Computed values

Task: estimate the r2SCAN with HSE06 band edges result for Li(i) in trigonal Li2Pt(IO3)6 (space group P3) (remark: further charges may be stable).
Answer: 0–0 transition energy for hole capture starting from charge state 0 2.35 eV, reorganisation energy λ for hole capture by a centre of charge 0 1.04 eV, mean energy of the phonons coupled to hole capture by a centre of charge 0 57 meV, lower-bound Huang-Rhys factor for capture of a hole by the defect with charge 0 18.4, classical barrier for nonradiative hole capture in charge state 0 0.41 eV and photoluminescence peak energy for radiative recombination of a valence-band hole with the defect in charge state 0 1.31 eV

Task: estimate the r2SCAN with HSE06 band edges result for H(i) in monoclinic Sr2YAg5S6 (space group C2/m).
Answer: 0–0 transition energy for hole capture starting from charge state -1 1.26 eV, reorganisation energy λ for hole capture by a centre of charge -1 0.35 eV, mean energy of the phonons coupled to hole capture by a centre of charge -1 33 meV, lower-bound Huang-Rhys factor for capture of a hole by the defect with charge -1 10.6, classical barrier for nonradiative hole capture in charge state -1 0.61 eV and photoluminescence peak energy for radiative recombination of a valence-band hole with the defect in charge state -1 0.91 eV